Calculated properties

We ran harmonic transition-state theory on r2SCAN+rVV10//rev-vdW-DF2 on the reaction C2H2* → CHC* + H* on Ni/Si-terminated NiSi(111) precovered with 13.0 Si per nm² (1.16 nm² cell) (remark: the same calculation in rev-vdW-DF2 missed its lab check on clean surfaces' barriers) and found that its log10 of the forward rate constant in s⁻¹ (200 °C) is -4.6, its log10 of the forward rate constant in s⁻¹ (300 °C) is -1.4, its log10 of the forward rate constant in s⁻¹ (400 °C) is 0.8, its log10 of the backward rate constant in s⁻¹ (300 °C, per site at unit coverages) is 2.6 and its log10 of the reaction probability per collision from the gas (300 °C) is 0.0.

When monoclinic HfO2, space group P21/c, with Ti substituted on 6.25% of the cation sublattice (coherent with the (001) plane of the polar phase at +3% biaxial strain, in its own most stable orientation, one SQS supercell (Hf30Ti2O64)) is calculated with r2SCAN+rVV10, the monoclinic angle is 99.5 degrees, the volume per cation site is 34.53 Å³ and the mean in-plane stress (positive if tensile) is 4.0 GPa.

We ran r2SCAN+rVV10//rev-vdW-DF2 on self-adsorbed atomic W on W(110) (simulation cell of 1.14 nm² in the surface plane) (remark: not checked against measurements; at best metastable in rev-vdW-DF2; a forced packing, past saturation) and found that its mean formation energy per adsorbate (14.9 per nm², against W(s)) is 0.35 eV.

We ran HSE06-D3(BJ)//r2SCAN+rVV10 on the reaction Zr* + 4 F* → Zr vacancy + ZrF4(g) at a top Zr atom (originally bonded to already come out onto the surface, 6.4 Å from its site, and has 6 F) on fluorinated (-111)-oriented slab of monoclinic ZrO2 with 18.0 × 10¹⁴ fluorine atoms per cm² (1.33 nm² cell of a rebuilt version of the surface) (remark: not checked against measurements; the surface has many rebuilt forms, and lower ones may exist; the surface is metastable, as it has a lower form) and found that its desorption energy of the etch product is 2.46 eV.

When N at the coincidence interface of Cu(111) with bcc Ta(110) (0.78 nm² of interface per solute atom, supercell with 14:10 surface cells, rotation angle 10.2°, in-plane strains in Ta of 3.1% and -2.7%) is calculated with PBEsol (remark: the same calculation in r2SCAN missed its lab check; an idealized interface, with no sites tried inside the Ta; the conductor would break within itself first), the Rice-Wang change in the work of separation per solute atom (negative if embrittling) (solute on the Ta fracture surface) is -0.64 eV.

When an O atom (neighbours Ga at 2.11 Å (which has 5 O), Ga at 2.13 Å (5 O), Ga at 2.24 Å (6 O); H at 0.979 Å; 0.98 Å from the defect) at interstitial H (charge 0; as a hydroxyl; nearest metals Ga at 2.2 Å, Ga at 2.6 Å, Ga at 2.7 Å, Ga at 2.7 Å and Ga at 2.7 Å) in amorphous Ga2O3 (a-Ga2O3) is calculated with r²SCAN (remark: not checked against measurements; a learned potential made the glass; this form is never the stable one in HSE06), the isotropic ¹⁷O hyperfine coupling is -38.4 MHz, the principal ¹⁷O hyperfine value (smallest in size) is -27.3 MHz, the principal ¹⁷O hyperfine value (middle in size) is -27.6 MHz and the principal ¹⁷O hyperfine value (largest in size) is -60.3 MHz.

When the gas-phase dissociation InH2(NEt2)⁻ → InH2⁻ + NEt2 is calculated with ωB97M-V//ωB97X-D3(BJ) (remark: not checked against measurements), the dissociation energy at 0 K is 1.74 eV.

We ran ωB97X-D3(BJ) on gaseous Mo(SiH3O)(OH)F2 and found that its dipole moment is 1.29 D.

When the reaction C3H9Si* + H2O → C3H10OSi + H* at a full inhibitor layer of (dimethylamino)trimethylsilane (bound by SiMe3(NMe2) + H* → SiC3H9* + C2H7N; 3.0 per nm²) on hydroxylated (-111) surface of monoclinic ZrO2, with 4.5 bridging OH groups per nm² (10 Pa gas pressure, 1.33 nm² cell) is calculated with transition-state theory on r2SCAN+rVV10 (remark: this method missed its lab check on layers' densities and losses; a lower path may exist; with estimated vibrations), the log10 of the prefactor of the reaction from the adsorbed state in s⁻¹ (250 °C) is 12.0 and the log10 of the rate constant of the reaction from the adsorbed state in s⁻¹ (250 °C) is -0.2.

When the reaction [C2H5O]* + Ru(EtCp)2 → EtCp* + [C2H5O]Ru(EtCp) (Ru(EtCp)2 = bis(ethylcyclopentadienyl)ruthenium) at a full inhibitor layer of ethanol (bound by EtOH + OH* → C2H5O* + H2O; 5.9 per nm²) on amorphous HfO2 film surface with an areal OH density of 6.7/nm² (10 Pa gas pressure, 1.19 nm² cell) is calculated with transition-state theory on optB88-vdW//r2SCAN+rVV10 (remark: not checked against measurements; an inhibitor lifts off the surface, over an unknown barrier; from a constrained structure, not a true saddle; one patch of a glass that a learned potential made; with estimated vibrations), the Arrhenius activation energy of the reaction from the adsorbed state (250 °C) is 4.80 eV, the log10 of the rate constant of the reaction from the adsorbed state in s⁻¹ (250 °C) is -33.7 and the log10 of the reaction probability per collision (250 °C) is -42.8.

We ran rev-vdW-DF2 on the reaction Ir(EtCp)(cod)* → Ir(cod)* + (EtCp)* on Ir(211) (cod: 1,5-cyclooctadiene) (remark: this method missed its lab check) and found that its activation barrier from the adsorbed reactant is 0.54 eV and its energy of the transition state relative to the gas-phase reactant is -3.81 eV.

We ran r²SCAN on a Zn atom (bonded to 4 O; 2.63 Å from the defect) at an O vacancy (charge +2; the missing O was bonded to 1 Ga and 3 Zn; nearest metals Zn at 2.1 Å, Zn at 2.6 Å, Zn at 2.7 Å, Ga at 2.9 Å and In at 3.5 Å) in amorphous InGaZnO4 (a-InGaZnO4) (remark: such values missed their lab check; a learned potential made the glass) and found that its quadrupole coupling C_Q of ⁶⁷Zn is -32.0 MHz and its field-gradient asymmetry η is 0.44.

When the etch step *CuF + *F → CuF2(g) (the Cu is an adatom, and takes F from the terrace) on Cu(100) with its terrace covered by 1.0 F per nm² (lateral cell area of 1.01 nm²) is calculated with rev-vdW-DF2//r2SCAN+rVV10 (remark: not checked against measurements; a higher saddle may lie on the way; its electronic state is in doubt; the open-shell product is less sure), the overall barrier (largest rise from any state to a later one, desorption included) is 3.01 eV.

When the reaction [C4H3S]* + MoO2Cl2 → Cl* + [C4H3S]MoO2Cl* at a full inhibitor layer of thiophene (bound by thiophene → C4H3S* + ½ H2; 3.9 per nm²) on clean TiN(100) (10 Pa gas pressure, 1.78 nm² cell) is calculated with transition-state theory on optB88-vdW//r2SCAN+rVV10 (remark: not checked against measurements; its electronic state is in doubt; other bonds change too; the product can fall back, so it assumes a further step that takes 1 s; with estimated vibrations), the log10 of the net rate per site in s⁻¹, ignoring competing reactions (250 °C) is 4.1, the log10 of the net rate per site in s⁻¹, ignoring competing reactions (400 °C) is 0.6 and the log10 of the net rate per site in s⁻¹, ignoring competing reactions (550 °C) is -2.0.

We ran transition-state theory on r2SCAN+rVV10 on the reaction MoCp2H2 → C10H11Mo* + H* (by C-H scission; MoCp2H2 = bis(cyclopentadienyl)dihydridomolybdenum) at a full inhibitor layer of acetylacetone (enol) (bound by Hacac → C5H7O2* + ½ H2; 3.3 per nm²), less one molecule per cell, on clean Mo(110) (10 Pa gas pressure, 1.54 nm² cell) (remark: not checked against measurements; the top may be a constrained point on the way into the layer; with estimated vibrations) and found that its Arrhenius activation energy of the reaction from the adsorbed state (250 °C) is 1.59 eV, its log10 of the prefactor of the reaction from the adsorbed state in s⁻¹ (250 °C) is 11.9, its log10 of the rate constant of the reaction from the adsorbed state in s⁻¹ (250 °C) is -3.4, its log10 of the reverse rate constant in s⁻¹ (250 °C) is 9.2 and its log10 of the reaction probability per collision (250 °C) is -13.6.

When A15 Mo3Al (Pm-3n, no. 223) is calculated with RPBE//rev-vdW-DF2, the formation energy is -0.2 eV/atom.

We ran rev-vdW-DF2 on an ordered monolayer of the silanetriol C12H12O3Si (O-H* + R-Si(OH)3 → O-Si(OH)2R* + H2O, R = biphenyl-4-yl) on α-quartz SiO2(0001) with 9.7 geminal silanols per nm² (remark: not checked against measurements; the silanes aren't cross-linked; a small difference, which magnifies errors; at one density or more, includes a rearrangement of the surface) and found that its reaction energy per added molecule (on going from 3.25 to 4.87 per nm², negative if favourable) is -0.4 eV.

When F interstitial in amorphous Ga-Zn-O (Ga:Zn = 1:1) (fluoride site at q = -1, bond lengths F–Ga 1.87 Å and F–Zn 2.15 Å, EF at the CBM, referenced to ½F2) is calculated with HSE06 (relaxed in HSE06) (remark: a learned potential made the glass; not checked against measurements; one site in one model), the formation energy (charge -1) is -4.04 eV.

We ran B2GP-PLYP-D3(BJ)//ωB97X-D3(BJ) on the gas-phase dissociative electron attachment e⁻ + IrCp(PF3) → IrCp + PF3⁻ (remark: not checked against measurements; a ground state's spin is unsure) and found that its thermochemical threshold energy at 0 K is 3.36 eV.

When an O atom (bonded to 4 In; 2.90 Å from the defect) at interstitial H (charge +1; as a hydroxyl; nearest metals Zn at 2.5 Å, Zn at 2.6 Å, In at 2.7 Å, In at 3.0 Å and Zn at 3.3 Å) in amorphous oxide with a metal composition of In:Ga:Zn = 5:1:6 is calculated with r²SCAN (remark: not checked against measurements; a learned potential made the glass; without the cell's charged background, about 0.2 eV higher per unit of positive charge; with the core hole its sign may differ), the initial-state O 1s binding-energy shift (relative to its element's mean in the defect-free film) is 0.15 eV and the initial-state O 1s binding-energy shift (relative to the same atom without the defect) is 0.15 eV.

When the etch step (*Si)2(*SiH)Ge(OH) + H2O(g) → (*Si)2Ge(OH)2 + *SiH2 (H2O breaking the Ge-Si dimer bond) on Si0.5Ge0.5(100)-2×1 with one H saturating the dangling bond of each dimer atom (central Ge with r(Ge–O) = 1.81 Å and r(Ge–Si) = 2.40, 2.42, 2.46 Å before reaction, scissile bond 2.46 Å, A_cell = 1.22 nm²) is calculated with rev-vdW-DF2//r2SCAN+rVV10 (remark: not checked against measurements; one random arrangement of the alloy), the adsorption energy before reaction (negative if bound) is -0.48 eV and the reaction energy (from the separated reactants to the product) is -0.27 eV.

When H⁺ release from [In(C6H5O2)(H2O)5]²⁺ yielding [In(C6H4O2)(H2O)4]⁺ + H2O in water (ligand, in any protonation state: catecholate) is calculated with PBE0-D3(BJ)/SMD//B3LYP-D4 with no outer waters and a literature proton hydration energy (remark: the same calculation in ωB97M-V/SMD missed its lab check; the method's mean absolute error on like measurements is 4.1 log units), the pKa at 25 °C is -2.1.

We ran rev-vdW-DF2//r2SCAN+rVV10 on the reaction BuSH → SBu* + H* (by S-H scission; BuSH = butanethiol) on amorphous-like RuO2 layer on Ru(0001) with 3.8 surface OH per nm² (modelling Ru's native oxide) (lateral cell area: 1.57 nm²) (remark: r2SCAN+rVV10 missed its lab check on barriers; its electronic state is in doubt; one patch of a glass that a learned potential made) and found that its activation barrier (from the adsorbed state) is 0.31 eV and its transition-state energy (relative to the separated reactants) is -1.18 eV.

We ran LAK on r2SCAN geometries on an O atom (bonded to 1 In and 2 Ga; 3.41 Å from the defect) at interstitial H (charge +1; as a hydroxyl; nearest metals Ga at 2.4 Å, In at 2.6 Å, In at 2.7 Å, In at 2.9 Å and In at 3.0 Å) in amorphous oxide with a metal composition of In:Ga:Zn = 1:2:1 (remark: such values missed their lab check; a learned potential made the glass; the sign means little, as η is near 1) and found that its quadrupole coupling C_Q of ¹⁷O is 2.80 MHz.